DFT results

Formula	Space group	System	Method	True compressive stress at 0.8% compression [GPa]	True compressive stress at 2% compression [GPa]	True compressive stress at 4% compression [GPa]	True compressive stress at 6% compression [GPa]	True compressive stress at 8% compression [GPa]	True compressive stress at 10% compression [GPa]
CdTe	F-43m	in compression along [110], other stresses relaxed	DFT-PBEsol	0.32	0.82	1.69	2.58	3.54	4.58